DFT results

r2SCAN+rVV10//rev-vdW-DF2 run on the reaction HCOOH* → HCO* + OH* on Rh(111) precovered with 2.5 Me-amd per nm², 1.57 nm² cell, Me-amd: N,N'-dimethylacetamidinate (remark: the same calculation in rev-vdW-DF2 missed its lab check on clean surfaces' barriers; the barrier may be too high, as the path starts above the reactants' lowest state; the slab's lower magnetic state isn't used; the clean surface's value is doubtful; the clean surface's cell may differ in width) finished: transition-state destabilization relative to the clean surface, both energies referenced to the gas (positive = less stable) = -0.15 eV
r²SCAN run on A-lanthanum sesquioxide, zirconium on the lanthanum site neighboring a hydrogen interstitial defect, defect charge +2, O site with CN = 4, host d(O–La) = 2.37–2.45 Å finished: O Bader charge (one atom, 3.8 Å from the defect center) = -1.37 e, La Bader charge (one atom, 4.9 Å from the defect center) = 2.10 e
LAK on r2SCAN geometries run on amorphous multicomponent oxide with In, Ga and Zn cations in a mole ratio of 1:1:4, O atom (bonded to 2 Ga and 2 Zn; 3.15 Å from the defect) at interstitial H (charge -1; as H on metal; nearest metals Zn at 1.8 Å, Ga at 1.8 Å, Zn at 2.2 Å, Zn at 2.5 Å and Zn at 2.7 Å) (remark: such values missed their lab check; a learned potential made the glass; usually not the lowest form at this charge) finished: ¹⁷O quadrupole coupling constant (C_Q) = 0.99 MHz
HSE06 on r2SCAN+rVV10 geometries run on HfS2 (P-3m1) with Re on 11.1% of the Hf sites (1.7×10²¹ cm⁻³), bulk layered crystal, periodic array of neutral dopants, at the undoped r2SCAN+rVV10 lattice, no spin-orbit coupling (remark: not checked against measurements) finished: shift of the lowest majority-spin component of the split CBM relative to the undoped CBM = -2.451 eV, spectral weight of the lowest level arising from conduction-band-edge splitting in the majority-spin channel = 16 %, doping-induced shift of the second-lowest sublevel of the split conduction band edge (majority spin) = 0.210 eV, majority-spin spectral weight of the second-lowest split conduction-band-edge level = 76 %
rev-vdW-DF2//r2SCAN+rVV10 run on fluorinated monoclinic HfO2(-111), with 18.3 F per nm², reaction Hf* + 4 F* + Zn(C2H5)2(g) → Hf vacancy + HfF3(C2H5)(g) + ZnF(C2H5)(g) at a top Hf atom (originally bonded to 6 F; already out on the surface, 6.3 Å from its lattice site), in a rebuilt form of the surface, 1.31 nm² cell (remark: r2SCAN+rVV10 missed its lab check on which materials etch; the surface has many rebuilt forms, and lower ones may exist; the surface is metastable, as it has a lower form) finished: net reaction energy per atom removed = 3.02 eV
one-shot HSE06 on r2SCAN+rVV10 orbitals and geometries run on unsupported ultrathin film of rutile-phase TiO₂ (P42/mnm) consisting of 6 cation planes parallel to (110), (2×1) slab cell, clean, 2 Gd-for-Ti substitution and 1 V_O per 38 Å² surface unit cell, dopants in the surface cation plane (remark: not checked against measurements; includes a lasting rearrangement of the host; the k-mesh can miss a band edge; 4f levels left out) finished: ionization energy of the surface near the dopants = 7.79 eV, energy from the valence band maximum to the vacuum level at the far face = 8.27 eV
PBEsol on HSE06 geometries run on rutile GeO2 [P42/mnm], vanadium (V, which isn't a vacancy) on Ge's site, charge -1, spin 1, about D2h symmetry, nucleus: Ge with 6 O at 1.84 to 1.92 Å, 3.44 Å from the atom with the most spin, mean of 4 alike (remark: the isotropic part lacks core polarization) finished: ⁷³Ge isotropic HF parameter a = -9.00 MHz, anisotropic ⁷³Ge hyperfine coupling constant b (A∥ = a + 2b) = -0.16 MHz
ωB97X-D3(BJ) run on gaseous Pt(CH3CH2O)(CH3)3 finished: dipole moment = 1.89 D
LAK on r2SCAN geometries run on O-site-doped InGaZnO₄ (R3m, H/(H + O) = 1 at.%, N_H = 4.9×10²⁰ cm⁻³), Ga and Zn each in their own layers, supercell of neutral dopants, dopant site with 1 Ga and 3 Zn nearest neighbors, lattice constants from undoped r2SCAN, SOC not included (remark: not checked against measurements) finished: carrier group velocity at the Fermi surface divided by that of the pristine host band, corrected for the array's zone folding = 0.93, fraction of spectral weight remaining in the unfolded band at the Fermi surface (FS) = 96 %, proportion of the band's wavefunction weight on H sites at E = E_F = 0.3 %, contribution of the replaced host atom to the band at the Fermi surface before doping = 0.4 %
GGA-PBEsol run on Ru [P63/mmc], solute Co on the (0001) surface, unreconstructed, with the B step (close-packed, with a triangular microfacet), on the vicinal (01-19) surface with terraces 10.5 Å wide on average, between A and B steps in turn, one Co per 8.1 Å of step, relative to Co in place of a top-layer Ru atom in the terrace's middle (remark: not checked against measurements) finished: relative energy of the solute on a step-edge Ru lattice site = -0.16 eV, relative energy of the solute on a first-layer Ru lattice site at the base of the step = 0.20 eV, relative energy of the step-bound adatom configuration (additional Ru atom taken at the bulk energy per atom) = 0.29 eV, relative energy of the adatom-on-terrace configuration (additional Ru atom taken at the bulk energy per atom) = 1.01 eV
r2SCAN+rVV10 run on one molybdenum atom on free-standing monolayer 1H-WS₂ with a vacancy of one tungsten and all its six sulfur neighbours (remark: not checked against measurements; the empty opening is metastable; assumes that the spin changes freely; leaving the opening costs more) finished: barrier to cross the sheet from its most stable binding site = 0.41 eV
r2SCAN+rVV10 run on OH-terminated α-cristobalite SiO₂(101) with 4.9 OH nm⁻² as single silanols, reaction O-SiMe(NMe2)2* + NH3 → O-SiMe(NH2)(NMe2)* + HNMe2 (co-reactant's ligand exchange; following O-H* + SiMe(NMe2)3 → O-SiMe(NMe2)2* + HNMe2; the grafted Si is bonded to one O of the surface), A_cell = 1.63 nm² (remark: so low a frequency is only rough) finished: lower bound on the magnitude of the TS imaginary frequency = 82 1/cm
HISS run on a Si dangling bond (backed by two Si and one O) near the interface of HfO2/SiO2 on Si(001) (model 2), 0.5 Å into the Si from interface 1, the upper (001) face of Si against SiO2, total charge -1, reaction: Si-H + H in a bond of the channel → bare Si + H2 (remark: one path at one site in one model; the bonds that change differ from those named; an end point may not be fully relaxed; the products have a lower arrangement; the same calculation in HSE06 missed its lab check) finished: energy of the final state relative to the neutral dangling bond alone, H2 in the gas and an electron at the conduction edge of Si = 0.13 eV
HISS run on alpha-aluminum(III) oxide [R-3c], silver interstitial defect, total spin moment of 1 μB in the +2 charge state and 0 μB in the +1 charge state (remark: the same atoms are lower as another defect) finished: total mass-weighted distortion ΔQ (+2/+1) = 1.40 amu^½ Å, maximum ionic displacement between the +2 and +1 charge states = 0.12 Å
r²SCAN run on wurtzite-structure ZnO with 8.33% of its cation sites occupied by Cd, (0001) film under -1% biaxial strain, one quasirandom Zn₄₄Cd₄O₄₈ supercell, lowest of the unconstrained polarization-reversal paths found, 48 f.u. reversed (remark: not checked against measurements) finished: polarization switching barrier = 61.6 meV per formula unit
GGA-PBEsol run on cubic trichromium silicide [Pm-3n], random distribution of chromium vacancies, 6.2 per 100 lattice sites, i.e. 8% of the Cr sublattice, ferromagnetic initialization (remark: from only one cell) finished: typical Si–Si nearest-neighbor distance = 3.74 Å, typical d_NN(Si→Cr) = 2.42 Å, typical Cr–Cr nearest-neighbor distance = 2.22 Å